With MACE-MPA-0 (machine-learned potential), we obtain for Ga5P4As [No. 160] a shear modulus (Hill average) of 41.38 GPa, a Young's modulus (Hill average) of 105.6 GPa, an elastic constant C11 of 139.5 GPa, an elastic constant C12 of 51.53 GPa, an elastic constant C13 of 44.58 GPa and an elastic constant C33 of 146.8 GPa.
With MACE-MPA-0 (machine-learned potential), we obtain for a neutral Mo interstitial in WMoSSe3 [P3m1] (24-atom cell, from the pure elements) (remark: doubtful: it includes the strain energy of another functional's geometry) a defect formation energy of 4.1 eV.
Calculations on Li2TaNbO6 [No. 148] with GGA-PBE yield a calculated smallest direct gap of 3.029 eV.
Calculations on a Si atom occupying a P lattice site (site 3 of 3) in Ga4Al2P3As3 [No. 156] (1 in every 9 substituted) with rSCAN (remark: doubtful: it includes the strain energy of another functional's geometry) yield a substitution energy of 2.1 eV.
Calculations on a (11-20)-oriented surface of LuThAl6 [No. 187] (6.3 Å thick layer) with GGA-PBEsol yield a density of states within about 0.2 eV of the Fermi level of 0.799 states/eV per atom.
With GGA-PBE, we obtain for an atomically thin sheet of SnPbSSe (remark: doubtful: it includes the strain energy of another functional's geometry) an energy of mixing from Sn2SSe and Pb2SSe as such sheets of -1.947 meV/atom.
Calculations on a neutral P vacancy in TaNbAsP [Imm2] (36-atom cell) with GGA-PBEsol yield a density of states within about 0.4 eV of the Fermi level of 0.319 states/eV per atom.
With GGA-PBEsol, we obtain for a (100)-oriented surface of In2GaAs3 [No. 44] (4.2 Å thick layer) a mean distance to the nearest neighbour of 2.474 Å, a distance between the film's outermost nuclei of 2.682 Å and a shortest distance between two atoms of 2.397 Å.
Calculations on a (001)-oriented surface of Sn2GeSi [No. 12] (H-capped slab of thickness 22.5 Å) with GGA-PBE yield a surface energy relative to the bulk and H2 molecules of 0.710 J/m².
Calculations on a (100)-oriented surface of MgZn2SeTe2 [No. 44] (4.3 Å thick layer) with PET-OMAD-S (machine-learned potential) yield a surface energy of 0.3 J/m2.
With r²SCAN, we obtain for a neutral missing Ge atom (site 2 of 7) in Ge7Si [No. 160] (Ge-rich environment, 32 atoms per supercell) (remark: doubtful) a defect formation energy of 2.6 eV.
With r²SCAN, we obtain for a (11-20)-oriented surface of Si2CGe [No. 160] (5.2 Å thick layer) a work function of 5.0 eV.